Computed values

Compound	Symmetry	Method	Remark	Formation energy per atom [eV atom⁻¹]
ordered GaTe0.25Se0.5S0.25	#6	HSE06+D3(BJ)	-	-0.6
BiTa2Cs3O9	#164	HSE	-	-1.9
PtCo3Ru2V2	#69	AM05	doubtful: it includes the strain energy of another functional's geometry	-0.2
LaTaO4	Cmc21	r²SCAN+rVV10	doubtful: it includes the strain energy of another functional's geometry	-3.6
ordered Si0.5Ge2.5N4	#9	vdW-DF-cx	doubtful: it includes the strain energy of another functional's geometry	-0.3
ordered Hg0.5Cd0.5Se	#160	MACE-MPA-0 (machine-learned potential)	-	-0.4
IrAgK2H6	#164	LDA+SOC	-	-0.4
K3FrI4	#65	r²SCAN+SOC	-	-1.8